Calculated properties

- BTaSi2 (R3m), at 8 GPa: PBEsol density of states N(E) averaged over approximately EF ± 0.2 eV 0.372 states/eV per atom, mean Fermi velocity ⟨vF⟩ 5.882 10⁵ m/s
- MnTe (Cmcm), +4.5% biaxial strain in the (001) plane, other dimensions held: PBEsol density of states N(E) averaged over approximately EF ± 0.4 eV 0.521 states/eV per atom, largest local spin magnetic moment μ_spin 3.875 Bohr magnetons, ΔE vs. the undeformed cell 27.60 meV atom⁻¹, ⟨σ∥⟩ (tension positive) 4.603 GPa; vs lab value: unstrained MnTe (NiAs type, P63/mmc): ordered moment = 5 μB (for Mn)
- zincite (zinc monoxide): PBE (remark: doubtful) ⟨ε∞⟩ 5.493, static refractive index n(0) averaged over directions 2.344; vs lab value: electronic permittivity = 3.75 (wurtzite), refractive index = 2.029 (wurtzite, 300 K, one of two principal indices)
- Cs2Pb2Br3I3 (Cmmm): SevenNet-0 (machine-learned potential) formation energy per atom -1.3 eV atom⁻¹
- NaCd (Pmmn): r2SCAN theoretical band gap 0.0 eV
- Bi2CuO4 (I4/mmm): WC (remark: doubtful) density of states N(E) averaged over approximately EF ± 0.2 eV 0.197 states/eV per atom
- CoPt2NiGe4 (Pm), +1.6% [100] uniaxial strain, lateral dimensions fixed: vdW-DF-C09 density of states N(E) averaged over approximately EF ± 0.2 eV 0.374 states/eV per atom, ΔE vs. the undeformed cell 2.838 meV atom⁻¹, tension-positive uniaxial stress 3.582 GPa
- gamma''-iron mononitride: PET-MAD-S 1.6 (machine-learned potential) (remark: without LO-TO splitting) maximum zone-center phonon frequency (no LO-TO splitting) 667 cm^-1
- NaLi2Sb (Fm-3m): PBEsol formation energy per atom -0.6 eV atom⁻¹
- Cr4GaAlC2 (P-6m2), +0.5% biaxial strain parallel to (0001): rSCAN density of states N(E) averaged over approximately EF ± 0.2 eV 0.766 states/eV per atom
- InCuOTe (Pmm2), at 2 GPa: PET-OMAD-S (machine-learned potential) volume 20 Å³/atom
- HfNbO4 (P-4m2), +2% uniaxial strain along [001]: r2SCAN density of states N(E) averaged over approximately EF ± 0.2 eV 0.660 states/eV per atom
- silver orthovanadate (C2/c), -2.25% biaxial (001) strain at constant perpendicular cell length: HSE06 theoretical Eg (direct) 2.392 eV
- Ba2ZrPbO6 (P4/mmm): PBE formation energy per atom -2.5 eV atom⁻¹
- W2CoNi (Pmmm): PET-OMat-S (machine-learned potential) lowest zone-center optical phonon frequency (negative if imaginary) 73.48 cm^-1
- BiFeO2S (P4mm): HSE06 largest local spin magnetic moment μ_spin 3.883 Bohr magnetons